Calculated properties

r2SCAN+rVV10 gives (0001)-oriented wurtzite Al₀.₆₇Sc₀.₃₃N between shorted (110)-oriented molybdenum electrodes (8 cation planes thick, ordered alloy with zigzag chains of the rarer cation, bcc Mo strained to fit the film, abrupt single-domain model, with Al in place of the metal of the electrode's first plane at its top interface, at the top electrode) (remark: this method missed its lab check; an electrode reconstructed; includes any change in the interface's bonding) an n-type SBH difference between polarization states (away from minus toward the electrode) of -0.65 eV and an effective screening length λ of -0.026 angstrom.
TASK on r2SCAN+rVV10 geometries predicts that a zero-bias junction of FE ZrO₂(001) (Pca2_1) with B-terminated ZrB₂(0001) on both sides (single-domain film of 8 cation layers, sharp interfaces, ZrB₂ (AlB₂ structure) strained to the film lattice, P relative to cubic fluorite) (remark: the same calculation in r2SCAN+rVV10 missed its lab check; includes any change in the interface's bonding) has an n-type SBH difference between polarization states (away from minus toward the electrode) of -0.53 eV.